platinum (Fm3̄m), Iᵢ migration, on the way I takes a site of Pt and pushes that atom out by PBEsol + harmonic transition-state theory on rescaled r²SCAN geometries and vibrations (remark: not checked against measurements; run without spin, though r2SCAN would give the crystal moments; the small cell strains the interstitial, raising its energy; the small cell strains the saddle, raising its energy; one saddle of the network is mostly a move of host atoms, with an assumed prefactor; most of the impurity would be trapped at vacancies, so a measured diffusivity would be lower) → common logarithm of the diffusion constant in m² s⁻¹ at 100 °C -14.6, common logarithm of the diffusion constant in m² s⁻¹ at 400 °C -10.8, common logarithm of the diffusion constant in m² s⁻¹ at 800 °C -9.2, activation energy for diffusion from the Arrhenius slope at 400 °C 0.62 eV, common logarithm of the diffusion frequency factor D₀ in m²/s at 400 °C -6.2
amorphous In-Ga-Zn oxide (In:Ga:Zn = 1:1:2), O atom (neighbours Zn at 1.98 Å (which has 4 O), Zn at 2.00 Å (4 O), In at 2.15 Å (5 O), In at 2.25 Å (6 O); 2.56 Å from the defect) at an O vacancy (charge 0; the missing O was bonded to 1 In and 2 Zn; nearest metals Zn at 1.6 Å, Zn at 1.6 Å, In at 2.1 Å, Zn at 2.8 Å and In at 3.0 Å) by HSE06 ΔSCF on r²SCAN geometries (remark: not checked against measurements; a learned potential made the glass) → O 1s chemical shift in binding energy, referenced to the average of all O sites in the defect-free film -0.68 eV
the reaction Ru(PhEt)(chd)* → Ru(PhEt)* + chd* on Ru(10-15) precovered with 5.9 CO per nm², 1.69 nm² cell, PhEt: ethylbenzene, chd: 1,3-cyclohexadiene by optB88-vdW//rev-vdW-DF2 (remark: the same calculation in rev-vdW-DF2 missed its lab check on clean surfaces' barriers; a bond is so stretched that an adsorbate may be little more than its pieces; an adsorbate's ring lies on the surface, and has nearly left its metal; the barrier may be far too high, as the path may not begin at the reactant's lowest pose; the barrier may be far too high, as the top wasn't joined to the reactant; no saddle, as the path falls straight to the products) → maximum energy along the proposed reaction path, relative to the adsorbed reactant 0.57 eV
Cu solute diffusion along the fcc-Rh Σ7 (321)/[1̄11] symmetric tilt GB by RPBE (remark: the same calculation in r2SCAN missed its lab check) → total activation energy for diffusion along [1̄11] 1.72 eV, total activation energy for diffusion along [14̄5] 1.72 eV
α-quartz germania, Arᵢ migration, path: the lowest for long-range travel along one line, charge 0 by HSE06 (remark: not checked against measurements) → diffusion barrier 0.18 eV, activation volume for migration (positive when the barrier increases with pressure) 2.2 Å3, strain derivative of the migration barrier for biaxial strain in the (001) plane (tensile positive) -15 meV/%, minimum strain derivative of the migration barrier over orientations, uniaxial stress along [100] (tensile strain positive) -69 meV/%, maximum strain derivative of the migration barrier over orientations, uniaxial stress along [100] (tensile strain positive) 26 meV/%
thermal ALD of ZrSi2 on Si-terminated ZrSi2(021) (axes c < a < b) from ZrCp2Cl2, then SiHCl3, then H2, doses: 10 Pa for 2 s then 100 Pa for 10 s then 100 Pa for 10 s, with 5 s purges by a mean-field microkinetic model on optB88-vdW//rev-vdW-DF2 (worse than guessing on published processes) (remark: this model missed its lab check; the model has no sink for the precursor's carbon, so any that stays limits growth; some by-products' volatility is assumed; no growth of ZrSi2, with solid C favoured; that may be false, as this functional puts deposition too far uphill) → net Si deposition per ALD cycle at 200 °C -0.16 atoms/nm², net Zr deposition per ALD cycle at 200 °C -0.080 atoms/nm²
4H-SiC (P63mc), Mg on Si's site next to P on Si's site, 4H polytype, charge -1, on the Si site with 4 C at 1.88 to 1.89 Å, atom: Mg with 4 C at 2.07 to 2.11 Å, part of the defect by HSE06 ΔSCF on r²SCAN geometries (remark: such values missed their lab check, which had only other elements; the frozen core may make Mg's shifts 10 to 20% too large) → Mg 2p binding energy minus that of magnesium substituting for silicon in charge state -2 0.49 eV
am-HfO₂ with a surface F concentration of 6.7 at./nm², surface Hf atom (bonded to 3 O and 3 F, and to F of the adsorbate; 2.7 Å below the adsorbate-free surface's top heavy atom) beside intact adsorbed XeF2, coverage 0.84 per nm² by r²SCAN on r²SCAN+rVV10 geometries (remark: one small patch, and a learned potential made the glass; the surface is metastable, as it has a lower form; at best metastable, as a reacted form is lower) → initial-state Bader charge of Hf (no core hole) 2.71 e, Q_Bader of Hf (final state, incl. core-hole charge) 2.89 e